rearranged form of amorphous Al2O3 with F, then modified (O replaced by 2 F: 0.9 per nm²), recoil ejection of AlF2 from the surface, kick along the outward normal to the group AlF2 as a whole, which has 2 Al-O bonds to the surface and whose Al lies 1.32 Å below the highest atom, 1.11 nm² cell at 0 K, one trajectory after a recoil of 15.64 eV / r2SCAN molecular dynamics (remark: a learned potential made the glass) / rise of the AlF2 (at 67.79 fs) 3.52 Å / rise of the AlF2 (at 86.89 fs) 4.05 Å / rise of the AlF2 (at 113.53 fs) 4.52 Å